DFT results

Task: estimate the HSE06-D3(BJ)//r2SCAN+rVV10 result for the ligand transfer O* + NbF5 → O-NbF4* + F*, which hands F to a top Mg atom (originally bonded to 5 O) on clean MgO(100) slab (1.41 nm² cell) (remark: not checked against measurements; a higher saddle may lie on the way; a lower path may exist; the saddle may be that of another motion).
Answer: activation barrier (from the adsorbed state) 2.70 eV, transition-state energy (relative to the separated reactants) -0.61 eV and reverse barrier 0.08 eV

Q: What does HSE give for an O vacancy near the interface of amorphous Al2O3 on amorphous InGa3Zn2O8 (1.6 Å into the amorphous InGa3Zn2O8 from interface 2, at a site bonded to 1 Ga + 2 Zn) (remark: one site in one model)?
A: The net spin moment (charge state +2) is 0.00 μB and the shortest distance across the vacancy, Ga-Zn (charge state +2) is 3.09 Å.

Task: estimate the rev-vdW-DF2 result for the CH3OH adsorbate on (021)-oriented C49 TiSi2 terminated by its Si plane (lattice constants a < c < b).
Answer: zero-point energy change on adsorption 0.04 eV, net Bader charge on the adsorbate -0.04 e, work function change on adsorption (one adsorbate per 1.36 nm²) -0.66 eV and highest harmonic wavenumber of the adsorbate 3312 cm-1

Task: estimate the optB88-vdW//rev-vdW-DF2 result for CH2* → CH* + H* on Al/Sc-terminated Al3Sc(111) (remark: the same calculation in rev-vdW-DF2 missed its lab check).
Answer: activation barrier from the adsorbed reactant 1.29 eV

Q: What does LAK ΔSCF on r2SCAN geometries give for an Al atom (bonded to 5 O at 1.77 to 1.97 Å; 5.0 Å into the amorphous Al2O3 from the electrode's outer plane) in a stack of Mo(110)/amorphous Al2O3/Mo(110) with an excess of 6.2 O atoms nm⁻² (remark: atoms' shifts narrowly missed their lab check; one small model of the interface; the stack has a lower, rebuilt form; the oxide's binding energies are probably too high)?
A: The core-level Al 2p binding energy (from the Fermi level, calibrated to one measured line) is 75.85 eV.

Task: estimate the PBE0-D3(BJ)//ωB97X-D3(BJ) result for the gas-phase dissociation Ga(tBu)3 → Ga(tBu)2 + tBu (remark: not checked against measurements).
Answer: bond dissociation energy at 0 K 2.35 eV

Q: What does r2SCAN+rVV10 give for a 5-layer stack of H-MoTe2 in AbA BcB AbA BcB AbA stacking (sites lettered from the bottom, anions in capitals) (remark: not checked against measurements)?
A: The mean electrostatic potential at layer 2's atoms minus layer 1's (from the bottom) is -41.8 mV, the electron transfer upward from layer 1 to layer 2 is 1.43 ×10¹² cm⁻², the mean electrostatic potential at layer 3's atoms minus layer 2's (from the bottom) is 48.1 mV, the electron transfer upward from layer 2 to layer 3 is -1.59 ×10¹² cm⁻², the mean electrostatic potential at layer 4's atoms minus layer 3's (from the bottom) is -48.1 mV and the electron transfer upward from layer 3 to layer 4 is 1.59 ×10¹² cm⁻².

Q: What does HSE give for Hf on Y's site in rhombohedral YOF (space group R-3m) (remark: a charge may not be stable; this method missed its lab check on levels)?
A: The emission width at 300 K (hole capture at charge 0) is 0.69 eV.

Task: estimate the HISS result for nitrogen on the oxygen site in β-Ga2O3 (space group C2/m, No. 12) (on the O site with 3 Ga neighbours at a mean 1.91 Å, net spin 0 μB at charge +3 and 1 μB at charge +2, in a metastable form at charge +3) (remark: one charge is never the lowest (negative U); a lower electronic state was found).
Answer: mass-weighted displacement ΔQ between the charge states (+3/+2) 3.10 amu^½ Å and largest displacement of an atom between the charge states (+3/+2) 0.22 Å

Q: What does rev-vdW-DF2//r2SCAN+rVV10 give for the reaction [C11H19O2]* + HfCl4 → Cl* + [C11H19O2]HfCl3* at a full inhibitor layer of 2,2,6,6-tetramethyl-3,5-heptanedione (enol) (bound by Hthd + OH* → C11H19O2* + H2O; 1.7 per nm²) on amorphous HfO2 with 6.7 OH per nm² (1.19 nm² cell) (remark: not checked against measurements; in the adsorbed product the ligand only bridges to the surface; one patch of a glass that a learned potential made)?
A: The reaction energy (from the separated reactants to the adsorbed products) is -0.68 eV.

Q: What does rev-vdW-DF2 give for an antiparallel bilayer of MoS2 midway between AbA BaB and AbA CbC stacking (sites lettered from the bottom, anions in capitals) (remark: not checked against measurements; sensitive to the choice of valence shells)?
A: The energy relative to AbA BaB stacking is 21.21 meV per unit cell and the interlayer spacing between the facing atomic planes is 3.165 Å.

Q: What does r2SCAN ΔSCF on r2SCAN+rVV10 geometries give for a surface Al atom (bonded to 3 O, and to C of the adsorbate; 0.6 Å above the adsorbate-free surface's top heavy atom) beside reacted ZnMe2 (split into CH3Zn (on O) and CH3 (on Al)) on clean α-Al2O3(0001) (coverage 0.73 per nm²) (remark: its lab check passed, but had no case like this; other products may be lower)?
A: The core-level Al 2p3/2 binding-energy shift (relative to the substrate's own line) is -1.39 eV, the initial-state part of the Al 2p3/2 shift (relative to the substrate's own line) is -1.67 eV and the final-state (screening) part of the Al 2p3/2 shift (relative to the substrate's own line) is 0.28 eV.